## Sb-doped Σ5 (310)[001] symmetric tilt grain boundary of bcc Mo, solute on the Mo site 2.1 Å away from the interface plane, boundary area of 0.78 nm² per solute atom
r2SCAN results
remark: this method missed its lab check
energy of the segregated solute minus that of the solute on a substitutional site in bulk Mo: -0.38 eV